Computed values

[r²SCAN+rVV10] PbSeO3 in P21/m: vibrational free energy (50 K) = 54 meV/atom, vibrational free energy (100 K) = 49 meV/atom, vibrational free energy (200 K) = 32 meV/atom, vibrational free energy (298 K) = 5 meV/atom, vibrational free energy (600 K) = -114 meV/atom, vibrational free energy (1000 K) = -327 meV/atom